[DFT-r2SCAN] Sr3Zr2O7 (strontium zirconium oxide) (space group I4/mmm, #139): calculated density = 5.16 g/cc, ΔE vs. competing phases = 37 meV atom⁻¹, cohesive energy = 6.51 eV/atom
[DFT-r2SCAN] Ca3Rh4Ge4 (calcium rhodium germanide) (space group I-43m, #217): calculated density = 6.32 g/cc, ΔE vs. competing phases = 19 meV atom⁻¹, cohesive energy = 4.79 eV/atom, D(E_F) = 0.38 per eV per atom